r2SCAN+D4 predicts that a neutral In vacancy (V(In)) (site 1 of 5) in AlIn5NP5 (Cm) (24-atom cell, μi = μi(pure element)) has a defect formation energy of 4.53 eV.
DD-r2SCANH gives As substituting for S (site 2 of 3) in P2S5 (C2/c) (1 in 40) a calculated widest gap near the Fermi level of 1.922 eV, a calculated gap between filled and empty levels of 1.922 eV, a net spin moment of the cell of 1 μB and a largest spin moment on one atom of 0.340 μB.
optPBE-vdW gives a neutral Al vacancy (site 3 of 3) in Ni6GaAl5 (Cmmm) (36-atom cell) a density of states within about 0.4 eV of the Fermi level of 0.491 states/eV per atom.
WC gives a neutral Ga-on-Sn antisite (Ga(Sn)) in Ga2La5Sn (I4/mcm) (supercell of 32 atoms) a density of states within about 0.4 eV of the Fermi level of 1.200 states/eV per atom.